Simulation summary

Q: What does r2SCAN+rVV10 give for AuSn2SiAs3 [P-1]?
A: The E_form is 0.0 eV atom⁻¹.

Task: estimate the HSE result for CaIrO4 [Pbcn].
Answer: calculated band gap E_g 2.0 eV

Q: What does r2SCAN+rVV10 give for ScIn5S4 [P2/m]?
A: The ΔE vs. competing phases is 51 meV/atom, the cohesive energy is 3.83 eV atom⁻¹ and the D(E_F) is 0.13 per eV per atom.

Q: What does derived from diffusion Monte Carlo on cohesion (with LDA's fixed nodes) and from the RPA on formation and cohesion (on r2SCAN's orbitals) give for B4C [Cc]?
A: The RPA underestimate of E_coh is 0.45 eV atom⁻¹.

Task: estimate the HSE result for MgZnBe4N4 [R3m].
Answer: calculated band gap E_g 3.3 eV

Q: What does r²SCAN give for BaLaO2 [P-3m1]?
A: The density ρ is 5.75 g/cm^3, the cohesive energy is 5.88 eV atom⁻¹ and the D(E_F) is 0.139 per eV per atom.

Task: estimate the r²SCAN result for BaZn4O5 [Amm2].
Answer: density ρ 6.05 g/cm^3, ΔE vs. competing phases 34 meV/atom and cohesive energy 4.07 eV atom⁻¹

Task: estimate the r²SCAN result for V3CrFe2 [P4/mmm].
Answer: largest atom-resolved magnetic moment 2.47 μ_B, saturation magnetic polarisation J_s 0.22 T and absolute value of the spin polarization at E_F 2 %